{"formula": "H_W defect 4.4 Å below the W(110) surface", "case": "H sits at the side of the vacancy, whose formation is included", "xc": "r2SCAN+rVV10 on rescaled rev-vdW-DF2 geometries", "remark": "the same calculation in rev-vdW-DF2 missed its lab check on pure metals", "substitution energy (H taken from gaseous ½ H2, W returned to solid W) [eV]": 3.28}